Relaxed structures from a DFT study of an N vacancy near the interface of Si3N4 on the polar faces of GaN

They can include metastable forms and reference structures, such as a clean host or a free molecule. Learned potentials proposed many of the starting structures, and made any amorphous part.

A periodic cell (Ga75H21N145Si50, charge -4, net moment 1 μB), relaxed in r2SCAN:
291
Lattice="11.4786 0 0 -0.4415 11.4701 0 -0.2932 -0.2245 23.9293" pbc="T T T"
H 7.256 10.337 0.025
N 10.154 1.24 0.432
N 0.028 6.669 0.489
N 9.137 4.409 0.637
N 1.663 0.46 0.842
N 6.964 1.974 0.773
N 3.805 2.727 0.843
N 0.728 3.585 0.816
N 6.108 4.982 0.754
N 2.15 8.873 0.831
N 10.526 9.663 0.778
N 4.286 11.093 0.783
N 3.03 5.762 0.861
N 8.286 7.372 0.907
N 5.242 8.075 0.894
N 7.41 10.418 1.017
Ga 8.715 2.501 1.263
Ga 10.901 4.918 1.35
Ga 10.119 7.867 1.342
Ga 0.381 1.71 1.408
Ga 5.668 3.174 1.426
Ga 4.719 6.256 1.438
Ga 1.77 7.037 1.368
Ga 0.825 10.209 1.406
Ga 9.23 11.004 1.352
Ga 6.518 0.289 1.466
Ga 3.351 0.911 1.479
Ga 2.526 4.088 1.516
Ga 7.827 5.576 1.451
Ga 3.9 9.343 1.505
Ga 6.978 8.627 1.565
N 10.853 4.962 3.209
N 8.778 2.528 3.264
N 1.681 7.106 3.339
N 10.076 7.911 3.294
N 9.216 10.985 3.318
N 6.524 0.216 3.406
N 3.467 0.961 3.412
N 0.358 1.812 3.374
N 5.624 3.272 3.373
N 7.826 5.583 3.362
N 4.772 6.319 3.397
N 3.899 9.378 3.414
N 0.809 10.151 3.368
N 2.485 4.002 3.455
N 6.979 8.638 3.462
Ga 1.667 0.489 4.023
Ga 10.107 1.292 4.038
Ga 7.005 2.018 3.984
Ga 9.181 4.305 3.963
Ga 6.075 5.043 4.034
Ga 2.976 5.791 4.037
Ga -0.084 6.651 3.986
Ga 8.336 7.36 4.012
Ga 2.109 8.873 4.033
Ga 10.52 9.687 3.994
Ga 7.457 10.454 4.027
Ga 3.86 2.755 4.061
Ga 5.209 8.087 4.071
Ga 4.337 11.171 4.071
Ga 0.628 3.666 4.15
N 7.038 1.994 5.945
N 9.193 4.297 5.912
N -0.073 6.639 5.929
N 8.337 7.362 5.95
N 10.535 9.666 5.948
N 1.74 0.405 5.972
N 10.196 1.286 5.995
N 3.948 2.719 5.993
N 6.115 5.04 5.971
N 2.982 5.714 5.987
N 5.224 8.08 6
N 2.148 8.849 5.975
N 7.482 10.431 5.973
N 4.377 11.145 6.009
Ga 11.118 4.702 6.313
Ga 6.586 0.219 6.611
Ga 3.478 0.952 6.634
Ga 8.812 2.51 6.583
Ga 5.692 3.247 6.606
Ga 7.897 5.566 6.56
Ga 4.746 6.271 6.603
Ga 1.712 7.049 6.586
Ga 10.101 7.888 6.594
Ga 7.006 8.638 6.578
Ga 3.902 9.363 6.618
Ga 0.825 10.133 6.627
Ga 9.259 10.968 6.617
Ga 0.598 1.865 6.685
Ga 2.438 3.831 6.683
N 11.047 4.752 8.429
N 8.779 2.495 8.548
N 7.909 5.573 8.498
N 4.803 6.304 8.549
N 1.737 7.082 8.537
N 10.125 7.894 8.549
N 7.012 8.635 8.527
N 6.566 0.204 8.575
N 3.47 0.965 8.596
N 5.694 3.245 8.56
N 3.905 9.363 8.563
N 0.837 10.136 8.602
N 9.232 10.907 8.584
N 0.41 1.698 8.688
N 2.629 4.018 8.655
Ga 9.262 4.302 9.072
Ga 6.15 5.036 9.142
Ga -0.038 6.559 9.083
Ga 8.352 7.36 9.118
Ga 5.25 8.093 9.139
Ga 10.108 1.224 9.206
Ga 7.016 1.988 9.207
Ga 0.862 3.503 9.244
Ga 3.037 5.799 9.206
Ga 2.147 8.848 9.223
Ga 7.461 10.407 9.191
Ga 4.341 11.148 9.188
Ga 1.73 0.428 9.303
Ga 3.933 2.744 9.255
Ga 10.564 9.671 9.278
N 9.224 4.344 11.029
N -0.042 6.624 11.033
N 8.362 7.391 11.042
N 6.16 5.041 11.075
N 5.264 8.082 11.082
N 4.296 11.112 11.123
N 10.07 1.242 11.157
N 7.002 1.973 11.184
N 3.929 2.753 11.203
N 3.027 5.813 11.157
N 2.164 8.835 11.193
N 7.444 10.41 11.163
N 1.73 0.42 11.279
N 0.846 3.529 11.266
N 10.573 9.736 11.324
Ga 10.982 4.863 11.64
Ga 8.785 2.569 11.692
Ga 7.889 5.628 11.686
Ga 4.816 6.289 11.699
Ga 10.116 7.894 11.716
Ga 7.018 8.609 11.704
Ga 6.486 0.165 11.756
Ga 0.366 1.707 11.847
Ga 5.696 3.281 11.801
Ga 1.692 7.048 11.804
Ga 3.948 9.312 11.753
Ga 3.496 0.969 11.896
Ga 2.633 4.051 11.922
Ga 9.146 10.995 11.869
Ga 0.938 10.108 12.005
H 0.225 1.523 13.394
H 3.737 1.052 13.475
N 8.972 2.938 13.558
N 10.808 5.198 13.585
N 8.099 5.774 13.622
N 4.933 6.24 13.603
N 10.014 7.812 13.631
N 7.011 8.306 13.609
N 5.676 11.303 13.584
N 5.674 3.493 13.714
N 1.418 7.122 13.743
N 2.971 4.297 13.803
N 4.064 8.758 13.771
N 9.04 -0.029 13.949
H 6.629 3.689 14.006
H 0.005 4.531 13.989
N 1.564 9.794 13.983
Si 9.164 4.564 14.07
Si 8.414 7.413 14.14
H 4.239 9.714 14.117
Si 5.492 7.693 14.196
Si 4.595 4.729 14.301
Si -0.201 6.83 14.257
H 0.457 2.64 14.43
Si 2.402 8.334 14.48
H 9.349 10.951 14.479
Si 5.517 1.174 14.608
Si 6.982 11.118 14.645
Si 8.816 1.685 14.705
N 0.571 3.374 15.14
Si 2.207 3.869 15.248
N 7.253 1.309 15.279
Si 0.899 10.569 15.27
N 1.516 0.772 15.533
N 9.223 4.321 15.741
N 10.675 10.607 15.698
N 3.36 2.675 15.848
N 10.096 1.815 15.91
N 5.705 7.63 15.916
N 8.483 7.833 15.862
N 4.605 0.281 16.006
N -0.371 6.772 16.016
N 6.607 10.136 15.98
Si 10.629 3.434 16.149
N 4.703 4.813 16.065
N 2.82 8.024 16.178
Si -0.108 0.777 16.281
Si 3.027 1.114 16.308
H 9.086 5.115 16.351
N 1.962 5.216 16.403
Si 7.053 8.552 16.46
Si 4.558 3.298 16.919
Si 9.82 7.563 16.895
Si 4.385 7.874 16.915
N 1.302 10.001 16.923
H 6.404 1.971 17.014
Si 5.257 10.777 16.97
Si 0.512 5.721 17.144
Si 3.463 5.343 17.194
Si -0.351 10.175 17.315
N 11.074 4.181 17.6
Si 2.527 9.126 17.614
N 4.275 9.479 17.621
N 5.704 2.31 17.684
H 6.816 6.026 17.826
N 2.577 1.317 17.947
N 10.313 8.89 17.949
N -0.149 0.291 18.01
N 9.402 6.413 18.085
N 4.068 6.644 18.105
N 6.855 0.076 18.196
N 3.528 3.949 18.176
N 7.107 8.722 18.177
H 2.019 0.588 18.362
H 8.754 2.107 18.586
N 0.608 6.716 18.583
Si 7.929 5.971 18.786
Si 2.679 2.706 18.922
Si 7.375 10.323 18.894
Si 10.054 3.86 19.03
Si 5.911 1.249 19.135
N 9.629 2.179 19.1
N 8.345 4.4 19.316
N 2.1 8.817 19.348
Si 10.358 0.666 19.418
Si 10.57 6.487 19.369
N 8.978 10.645 19.51
Si 10.109 9.272 19.649
Si 6.496 8.092 19.734
Si 4.273 6.241 19.823
N 1.296 3.007 19.944
Si 1.605 7.236 19.938
N 4.967 -0.082 19.953
N 3.799 2.279 20.126
N 10.92 4.946 20.058
N 5.419 4.872 20.154
N 7.495 6.824 20.246
N 6.389 2.453 20.348
N 2.563 5.825 20.264
N 9.893 7.746 20.312
N 4.89 7.884 20.287
N 6.628 9.722 20.326
Si 7.101 4.019 20.419
N 2.135 0.294 20.515
Si 1.115 4.623 20.604
N -0.033 9.867 20.606
Si 1.714 10.039 20.59
Si 3.767 0.722 20.802
Si 4.887 3.342 20.754
Si 4.773 9.72 20.808
Si 1.122 1.582 21.043
N 10.984 0.922 21.111
H -0.39 10.692 21.107
N 0.704 7.342 21.532
Si 8.691 7.342 21.468
H 0.175 8.213 21.502
N 3.133 9.859 21.678
Si 7.25 10.075 21.925
N 8.356 0.263 22.142
N 7.343 4.287 22.147
N 0.76 4.813 22.302
N 9.539 6 22.331
N 8.195 8.721 22.302
N 4.504 3.62 22.405
N 5.517 10.136 22.404
H 7.566 0.797 22.528
N 4.063 0.929 22.476
Si 9.808 1.235 22.517
N 1.663 2.293 22.52
N 10.108 3.02 22.489
H 5.48 6.096 22.538
Si -0.168 6.23 22.637
Si 8.947 4.375 22.815
Si 5.771 4.706 22.945
Si 0.362 3.339 23.036
Si 4.041 10.82 22.975
Si 3.406 2.398 23.059
H 1.914 8.656 23.738
H 10.178 9.446 23.685
H 7.932 7.31 23.828
H 4.982 7.898 23.803

A periodic cell (Ga75H21N145Si50, charge -4, net moment 1 μB), relaxed in r2SCAN:
291
Lattice="11.4786 0 0 -0.4415 11.4701 0 -0.2932 -0.2245 23.9293" pbc="T T T"
H 7.189 10.287 0.015
N 10.136 1.2 0.396
N 0.035 6.622 0.515
N 1.703 0.385 0.741
N 9.159 4.377 0.662
N 6.967 1.951 0.782
N 3.811 2.7 0.845
N 0.734 3.536 0.814
N 6.125 4.957 0.772
N 2.169 8.823 0.816
N 10.527 9.611 0.763
N 4.298 11.068 0.781
N 3.039 5.721 0.869
N 8.291 7.33 0.921
N 5.249 8.044 0.893
N 7.397 10.382 0.997
Ga 0.396 1.617 1.304
Ga 8.715 2.485 1.261
Ga 9.219 10.948 1.313
Ga 5.666 3.151 1.436
Ga 10.93 4.854 1.42
Ga 4.727 6.225 1.44
Ga 1.78 6.997 1.374
Ga 10.129 7.814 1.354
Ga 0.838 10.158 1.366
Ga 6.52 0.263 1.465
Ga 3.351 0.88 1.454
Ga 2.524 4.049 1.53
Ga 7.845 5.534 1.484
Ga 3.908 9.316 1.498
Ga 6.985 8.59 1.563
N 0.318 1.628 3.21
N 8.775 2.507 3.254
N 10.94 4.85 3.3
N 1.689 7.075 3.336
N 10.09 7.846 3.297
N 0.808 10.09 3.324
N 9.187 10.915 3.274
N 6.521 0.199 3.401
N 3.458 0.944 3.386
N 5.617 3.255 3.38
N 7.863 5.535 3.393
N 4.79 6.297 3.392
N 3.904 9.36 3.404
N 2.476 3.969 3.461
N 6.984 8.599 3.457
Ga 1.66 0.426 3.969
Ga 10.08 1.226 3.973
Ga 6.998 2.006 3.982
Ga 9.243 4.265 4.02
Ga 6.091 5.023 4.046
Ga 2.986 5.769 4.028
Ga -0.062 6.587 4.016
Ga 8.345 7.327 4.025
Ga 2.113 8.843 4.02
Ga 10.518 9.643 3.967
Ga 7.44 10.419 4.016
Ga 3.841 2.743 4.072
Ga 5.211 8.069 4.069
Ga 4.326 11.163 4.062
Ga 0.671 3.38 4.192
N 1.716 0.397 5.915
N 10.073 1.228 5.921
N 7 2.028 5.934
N -0.061 6.695 5.941
N 10.512 9.676 5.915
N 3.838 2.805 6.001
N 9.309 4.302 5.958
N 6.14 5.052 5.976
N 3.054 5.843 5.959
N 8.338 7.362 5.956
N 5.232 8.123 5.99
N 2.149 8.885 5.953
N 7.445 10.429 5.956
N 4.347 11.194 5.991
Ga 0.472 1.87 6.413
Ga 6.561 0.244 6.602
Ga 3.424 1.01 6.616
Ga 8.792 2.53 6.579
Ga 5.629 3.272 6.611
Ga -0.186 4.793 6.555
Ga 7.941 5.551 6.572
Ga 4.793 6.318 6.609
Ga 1.727 7.101 6.594
Ga 10.098 7.91 6.6
Ga 7.003 8.643 6.584
Ga 3.895 9.404 6.611
Ga 0.806 10.143 6.601
Ga 9.219 10.948 6.602
Ga 2.341 4.086 6.697
N 0.378 1.786 8.498
N 8.75 2.527 8.535
N 7.888 5.6 8.503
N 4.792 6.339 8.549
N 1.724 7.117 8.543
N 7 8.66 8.525
N 3.891 9.394 8.544
N 6.548 0.232 8.552
N 3.443 0.998 8.557
N 5.671 3.267 8.552
N 10.993 4.823 8.572
N 10.105 7.934 8.552
N 0.813 10.154 8.555
N 9.215 10.938 8.56
N 2.616 4.048 8.661
Ga 9.219 4.329 9.115
Ga -0.051 6.623 9.136
Ga 8.336 7.384 9.129
Ga 1.673 0.49 9.207
Ga 10.111 1.273 9.151
Ga 6.989 2.012 9.21
Ga 0.844 3.534 9.236
Ga 6.126 5.057 9.15
Ga 3.024 5.828 9.225
Ga 5.232 8.129 9.151
Ga 2.135 8.892 9.219
Ga 7.441 10.441 9.184
Ga 4.306 11.189 9.195
Ga 3.908 2.761 9.28
Ga 10.551 9.712 9.273
N 1.624 0.448 11.135
N 10.047 1.282 11.104
N 9.19 4.368 11.059
N 6.142 5.075 11.074
N -0.056 6.668 11.067
N 8.347 7.418 11.051
N 5.247 8.114 11.089
N 7.434 10.435 11.145
N 4.281 11.142 11.104
N 6.977 1.996 11.186
N 3.919 2.779 11.207
N 3.009 5.841 11.166
N 2.149 8.867 11.185
N 0.827 3.549 11.255
N 10.55 9.756 11.309
Ga 10.968 4.886 11.627
Ga 6.446 0.182 11.742
Ga 8.757 2.584 11.69
Ga 7.862 5.655 11.697
Ga 4.798 6.319 11.707
Ga 10.099 7.927 11.736
Ga 7.002 8.641 11.707
Ga 0.35 1.721 11.824
Ga 5.662 3.304 11.832
Ga 1.687 7.081 11.817
Ga 3.933 9.372 11.753
Ga 9.137 11.033 11.818
Ga 2.633 4.048 11.924
Ga 0.941 10.178 11.962
Ga 3.363 0.968 12.118
H 0.159 1.499 13.365
N 8.984 2.941 13.555
N 10.807 5.209 13.582
N 8.097 5.788 13.63
N 4.901 6.302 13.61
N 10.01 7.828 13.647
N 7.016 8.34 13.62
N 5.716 11.209 13.57
N 5.746 3.63 13.719
H 4.439 1.613 13.822
N 2.98 4.324 13.809
N 1.42 7.119 13.752
N 4.041 8.798 13.778
N 9.07 -0.031 13.922
H 6.666 4.014 13.914
H 0.006 4.54 13.975
N 1.512 9.778 13.99
Si 9.167 4.57 14.062
Si 8.41 7.424 14.148
H 4.198 9.76 14.112
Si 5.477 7.744 14.198
Si 4.602 4.775 14.299
Si -0.201 6.838 14.258
H 0.464 2.635 14.426
H 9.394 10.964 14.442
Si 2.387 8.346 14.483
Si 5.554 1.049 14.6
Si 7.027 11.058 14.618
Si 8.813 1.683 14.685
N 0.577 3.368 15.137
N 7.246 1.278 15.236
Si 2.216 3.871 15.24
Si 0.887 10.575 15.275
N 1.511 0.777 15.55
N 9.227 4.328 15.734
N 10.665 10.616 15.718
N 10.083 1.814 15.913
N 3.374 2.683 15.851
N 5.701 7.648 15.919
N 8.483 7.824 15.875
N 4.636 0.282 16.002
N -0.37 6.771 16.023
N 6.648 10.137 16.001
Si 10.627 3.434 16.139
N 4.698 4.838 16.076
N 2.817 8.031 16.187
Si -0.114 0.785 16.292
Si 3.037 1.121 16.295
H 9.094 5.124 16.342
N 1.958 5.21 16.413
Si 7.059 8.544 16.473
Si 4.567 3.315 16.917
Si 9.825 7.561 16.902
Si 4.382 7.879 16.92
N 1.301 10.011 16.936
H 6.405 1.972 17.01
Si 5.278 10.774 16.974
Si 0.51 5.716 17.146
Si 3.457 5.348 17.201
Si -0.35 10.181 17.327
N 11.068 4.173 17.601
Si 2.527 9.132 17.616
N 4.281 9.487 17.628
N 5.711 2.316 17.683
H 6.814 6.027 17.84
N 2.606 1.308 17.947
N -0.148 0.296 18.03
N 10.319 8.889 17.961
N 9.403 6.412 18.095
N 4.062 6.652 18.116
N 6.867 0.078 18.205
N 3.536 3.953 18.187
N 7.111 8.713 18.19
H 2.037 0.581 18.35
H 8.757 2.099 18.595
N 0.609 6.708 18.594
Si 7.932 5.969 18.794
Si 2.687 2.701 18.92
Si 7.381 10.316 18.9
Si 10.055 3.853 19.031
Si 5.92 1.251 19.134
N 9.624 2.173 19.123
N 8.347 4.398 19.325
Si 10.355 0.659 19.43
Si 10.571 6.478 19.376
N 2.102 8.813 19.356
N 8.982 10.635 19.525
Si 6.499 8.084 19.742
Si 10.116 9.264 19.658
Si 4.273 6.239 19.827
N 1.296 2.997 19.943
Si 1.606 7.231 19.944
N 4.974 -0.082 19.956
N 3.795 2.282 20.141
N 10.919 4.937 20.066
N 5.424 4.874 20.171
N 2.563 5.819 20.274
N 7.5 6.819 20.26
N 9.902 7.737 20.325
N 4.894 7.879 20.299
N 6.629 9.716 20.33
N 6.39 2.453 20.355
Si 7.105 4.017 20.429
N 2.14 0.287 20.518
Si 1.116 4.615 20.603
N -0.029 9.858 20.623
Si 1.718 10.032 20.596
Si 3.772 0.72 20.803
Si 4.889 3.341 20.761
Si 4.777 9.715 20.807
Si 1.127 1.575 21.045
N 10.984 0.913 21.131
H -0.387 10.68 21.127
Si 8.697 7.338 21.477
H 0.178 8.204 21.522
N 0.709 7.333 21.553
N 3.138 9.851 21.683
Si 7.253 10.069 21.923
N 8.344 0.265 22.115
N 7.354 4.274 22.164
N 0.764 4.803 22.306
N 8.203 8.721 22.311
N 4.514 3.611 22.418
N 9.542 5.994 22.353
N 5.522 10.127 22.407
H 7.549 0.796 22.491
N 4.073 0.919 22.478
Si 9.786 1.237 22.497
N 1.671 2.287 22.52
N 10.109 3.012 22.494
H 5.495 6.086 22.566
Si -0.162 6.214 22.653
Si 8.958 4.366 22.834
Si 0.37 3.33 23.036
Si 5.783 4.691 22.96
Si 4.044 10.809 22.972
Si 3.415 2.387 23.059
H 1.941 8.593 23.725
H 10.157 9.368 23.673
H 7.939 7.245 23.84
H 4.99 7.865 23.803

A periodic cell (Ga75H21N145Si50, charge -3), relaxed in r2SCAN:
291
Lattice="11.4786 0 0 -0.4415 11.4701 0 -0.2932 -0.2245 23.9293" pbc="T T T"
H 7.268 10.323 0.023
N 10.155 1.248 0.433
N 0.025 6.675 0.491
N 9.138 4.415 0.638
N 1.663 0.464 0.847
N 6.966 1.976 0.774
N 3.807 2.73 0.846
N 0.729 3.592 0.819
N 6.107 4.987 0.758
N 2.152 8.875 0.832
N 10.528 9.667 0.778
N 4.286 11.097 0.781
N 3.03 5.765 0.863
N 8.287 7.375 0.908
N 5.244 8.077 0.897
N 7.413 10.419 1.016
Ga 8.716 2.507 1.259
Ga 10.119 7.871 1.342
Ga 9.231 11.005 1.348
Ga 0.385 1.718 1.407
Ga 5.67 3.176 1.426
Ga 10.902 4.923 1.351
Ga 4.718 6.258 1.442
Ga 1.77 7.039 1.369
Ga 0.828 10.21 1.406
Ga 6.521 0.288 1.461
Ga 3.353 0.914 1.479
Ga 2.53 4.091 1.517
Ga 7.825 5.579 1.451
Ga 3.902 9.345 1.505
Ga 6.979 8.627 1.567
N 10.857 4.957 3.212
N 8.784 2.523 3.26
N 1.684 7.102 3.342
N 10.079 7.908 3.294
N 9.221 10.984 3.316
N 6.528 0.211 3.404
N 3.472 0.956 3.413
N 0.364 1.814 3.377
N 5.629 3.267 3.374
N 7.827 5.58 3.362
N 4.773 6.314 3.402
N 3.902 9.373 3.415
N 0.813 10.149 3.369
N 2.491 3.997 3.457
N 6.982 8.633 3.465
Ga 1.672 0.486 4.02
Ga 10.113 1.289 4.036
Ga 7.01 2.011 3.979
Ga 9.179 4.301 3.957
Ga 6.077 5.038 4.034
Ga 2.979 5.785 4.04
Ga -0.082 6.648 3.985
Ga 8.339 7.355 4.013
Ga 2.113 8.869 4.033
Ga 10.525 9.683 3.992
Ga 7.462 10.449 4.024
Ga 3.866 2.748 4.06
Ga 0.636 3.666 4.142
Ga 5.212 8.081 4.072
Ga 4.342 11.165 4.071
N 7.046 1.98 5.944
N 9.187 4.287 5.908
N -0.069 6.622 5.929
N 10.542 9.656 5.948
N 1.744 0.402 5.973
N 10.211 1.282 5.996
N 3.959 2.703 5.995
N 6.115 5.028 5.972
N 2.979 5.694 5.995
N 8.342 7.35 5.951
N 5.226 8.063 6.003
N 2.15 8.839 5.977
N 7.491 10.421 5.971
N 4.382 11.13 6.012
Ga 11.101 4.693 6.307
Ga 6.593 0.205 6.607
Ga 3.485 0.937 6.635
Ga 8.82 2.499 6.58
Ga 5.702 3.234 6.602
Ga 7.894 5.556 6.562
Ga 4.748 6.252 6.609
Ga 1.714 7.038 6.587
Ga 10.106 7.877 6.592
Ga 7.01 8.626 6.574
Ga 3.907 9.347 6.619
Ga 0.83 10.128 6.628
Ga 9.269 10.96 6.614
Ga 0.608 1.855 6.699
Ga 2.454 3.808 6.685
N 11.055 4.739 8.421
N 8.79 2.48 8.545
N 7.908 5.554 8.505
N 1.743 7.067 8.54
N 10.13 7.88 8.546
N 7.016 8.616 8.525
N 6.574 0.185 8.576
N 3.477 0.948 8.607
N 5.699 3.224 8.563
N 4.813 6.277 8.562
N 3.913 9.341 8.567
N 0.848 10.129 8.609
N 9.24 10.894 8.582
N 0.421 1.682 8.701
N 2.634 4.002 8.663
Ga 9.271 4.288 9.068
Ga -0.034 6.546 9.08
Ga 8.358 7.343 9.112
Ga 5.258 8.068 9.139
Ga 10.116 1.208 9.206
Ga 7.03 1.97 9.192
Ga 3.94 2.728 9.249
Ga 0.863 3.491 9.245
Ga 6.158 5.006 9.156
Ga 3.041 5.786 9.209
Ga 2.15 8.833 9.223
Ga 7.473 10.384 9.183
Ga 4.349 11.125 9.181
Ga 1.738 0.416 9.32
Ga 10.573 9.657 9.275
N 9.234 4.33 11.024
N -0.039 6.61 11.031
N 8.365 7.367 11.037
N 6.169 4.98 11.115
N 5.269 8.037 11.086
N 4.305 11.08 11.132
N 10.081 1.226 11.16
N 7.02 1.949 11.174
N 3.935 2.739 11.222
N 3.031 5.797 11.168
N 2.166 8.818 11.193
N 7.457 10.379 11.161
N 1.758 0.419 11.336
N 0.848 3.518 11.27
N 10.586 9.724 11.323
Ga 10.984 4.854 11.643
Ga 6.513 0.137 11.717
Ga 8.801 2.558 11.688
Ga 7.905 5.609 11.69
Ga 4.823 6.243 11.704
Ga 10.118 7.882 11.708
Ga 7.021 8.578 11.7
Ga 3.951 9.267 11.748
Ga 5.711 3.22 11.793
Ga 1.688 7.036 11.805
Ga 3.536 0.952 11.862
Ga 0.366 1.704 11.865
Ga 2.622 4.043 11.921
Ga 9.159 10.976 11.865
Ga 0.945 10.088 12.02
H 0.192 1.552 13.411
N 6.107 -0.069 13.545
H 4.006 1.198 13.541
N 8.951 2.948 13.553
N 10.802 5.194 13.588
N 8.094 5.769 13.624
N 5.021 6.097 13.611
N 10.008 7.809 13.623
N 6.992 8.27 13.599
N 1.409 7.114 13.745
N 2.96 4.263 13.809
N 4.068 8.661 13.761
N 5.596 3.162 13.866
N 9.008 0.001 13.974
H -0.004 4.53 13.994
N 1.593 9.796 13.988
H 6.562 3.387 14.124
Si 9.157 4.566 14.074
Si 8.411 7.41 14.136
H 4.274 9.605 14.124
Si 5.505 7.6 14.195
Si 4.571 4.638 14.349
Si -0.211 6.828 14.257
H 0.44 2.655 14.438
Si 5.488 1.283 14.494
Si 2.395 8.317 14.487
H 9.311 10.97 14.501
Si 6.944 11.185 14.636
Si 8.8 1.71 14.711
N 0.554 3.38 15.158
N 7.204 1.378 15.257
Si 2.179 3.887 15.264
Si 0.903 10.581 15.261
N 1.517 0.79 15.505
N 9.204 4.325 15.746
N 10.676 10.626 15.682
N 4.628 0.409 15.916
N 10.079 1.827 15.914
N 3.364 2.713 15.852
N 5.7 7.634 15.913
N 8.475 7.857 15.852
N 6.582 10.165 15.939
N -0.384 6.782 16.014
N 4.709 4.815 16.089
Si 10.609 3.446 16.165
N 2.806 8.022 16.183
Si -0.114 0.795 16.267
Si 3.015 1.151 16.287
H 9.061 5.122 16.351
N 1.953 5.237 16.401
Si 7.041 8.582 16.437
Si 9.809 7.58 16.891
Si 4.38 7.909 16.906
N 1.295 10.024 16.913
Si 5.258 10.846 16.919
H 6.388 2.013 17.024
Si 4.536 3.321 16.97
Si 0.498 5.74 17.147
Si 3.451 5.375 17.199
Si -0.359 10.194 17.304
N 4.253 9.551 17.549
N 11.066 4.2 17.606
Si 2.515 9.15 17.606
N 5.69 2.335 17.704
H 6.81 6.041 17.821
N 2.578 1.339 17.931
N 10.305 8.91 17.939
N -0.153 0.312 17.998
N 9.394 6.431 18.082
N 4.068 6.678 18.102
N 6.848 0.108 18.174
N 3.496 3.983 18.192
N 7.089 8.756 18.154
H 2.03 0.602 18.347
H 8.739 2.129 18.616
N 0.602 6.737 18.581
Si 7.921 5.987 18.783
Si 2.663 2.72 18.932
Si 7.365 10.351 18.879
Si 10.049 3.88 19.039
Si 5.907 1.266 19.143
N 9.629 2.198 19.104
N 8.34 4.419 19.32
N 2.104 8.838 19.337
Si 10.356 0.683 19.414
Si 10.563 6.507 19.368
N 8.972 10.667 19.496
Si 10.101 9.292 19.64
Si 6.493 8.119 19.719
Si 4.271 6.265 19.824
N 4.965 -0.067 19.948
N 1.284 3.021 19.949
Si 1.6 7.257 19.935
N 3.797 2.293 20.121
N 10.917 4.969 20.06
N 5.413 4.89 20.152
N 7.488 6.85 20.236
N 2.56 5.849 20.262
N 9.886 7.767 20.308
N 4.887 7.914 20.273
N 6.627 9.749 20.314
N 6.386 2.469 20.355
Si 7.096 4.036 20.423
N 2.133 0.312 20.507
Si 1.11 4.642 20.606
N -0.036 9.885 20.59
Si 1.712 10.057 20.582
Si 3.765 0.736 20.802
Si 4.881 3.359 20.756
Si 4.77 9.738 20.805
Si 1.117 1.594 21.048
N 10.98 0.932 21.115
H -0.394 10.706 21.098
N 0.698 7.361 21.53
Si 8.685 7.363 21.465
H 0.165 8.229 21.498
N 3.129 9.877 21.671
Si 7.247 10.095 21.918
N 8.353 0.282 22.141
N 7.339 4.305 22.15
N 0.758 4.829 22.304
N 9.533 6.019 22.331
N 8.19 8.742 22.299
N 4.498 3.633 22.407
N 5.515 10.151 22.397
H 7.563 0.814 22.53
N 4.061 0.941 22.475
Si 9.802 1.253 22.515
N 1.661 2.305 22.523
N 10.107 3.035 22.49
H 5.473 6.109 22.545
Si -0.173 6.245 22.637
Si 8.945 4.39 22.816
Si 5.766 4.718 22.949
Si 0.362 3.354 23.038
Si 4.039 10.832 22.972
Si 3.405 2.409 23.061
H 1.914 8.656 23.74
H 10.179 9.447 23.686
H 7.932 7.308 23.829
H 4.984 7.896 23.807
